Crystal	System	Theory	Remark	Result
bcc Mo Σ5 (310)[001] symmetrical tilt grain boundary with N impurity	solute concentration at the boundary of 1 atom/0.78 nm²	DFT (r2SCAN)	only its sign was checked against measurements	Rice-Wang change in the work of separation per solute atom (negative if embrittling) (solute at its most stable site on either fracture surface) -0.95 eV; change in the work of separation per area (solute at its most stable site on either fracture surface) -0.19 J/m²
bare TiN(100) slab	reaction Mo(C6H6)2 → C12H11Mo* + H* (by C-H scission, with the H going to the surface's N), simulation cell cross-section 1.16 nm²	optB88-vdW//r2SCAN+rVV10	r2SCAN+rVV10 missed its lab check on barriers	activation barrier (from the adsorbed state) 1.19 eV